DFT results

According to HSE06, O vacancy with added H near the amorphous Al2O3/amorphous InGaZn4O7 interface (distance from interface 1 into the amorphous InGaZn4O7: 1.0 Å) (remark: one site in one model; shallow levels aren't counted; the passivant doesn't stay bonded at the defect; includes a wider rearrangement of the stack; its depth differs with its charge) has a thermodynamically stable charge state with EF at the valence band maximum of amorphous InGaZn4O7 of 3 e and an equilibrium defect charge in the n-type limit, EF = EC of amorphous InGaZn4O7 of 1 e.
According to TASK, missing O atom near the interface of amorphous HfO2 with amorphous InGaZn4O7 (distance to interface 1 = 6.7 Å, in a-InGaZn4O7, nearest neighbors 2 × Ga, 1 × Zn) (remark: one site in one model; shallow levels aren't counted; a lower structure may be missing) has a thermodynamically stable charge state with EF at the valence band maximum of amorphous InGaZn4O7 of 2 e and an equilibrium defect charge in the n-type limit, EF = EC of amorphous InGaZn4O7 of 0.00 e.